Calculated properties

crystal & case & functional & mean Zr-N bond length [Å] & mean Zr-C bond length [Å] & shortest intermolecular H-H contact [Å] & shortest intermolecular C-H contact [Å] & shortest intermolecular C-C contact [Å] \\
\hline
solid Zr(C15H27N2)(C7H7) (C15H27N2 has SMILES CC(C)(C)c1nc(C(C)(C)C)c(C(C)(C)C)[n-]1, C7H7 has SMILES C1=CC=C[CH-]C=C1) & molecular crystal in the P21/c structure, primitive cell of 4 formula units & rev-vdW-DF2 & 2.455 & 2.392 & 2.18 & 2.79 & 3.50 \\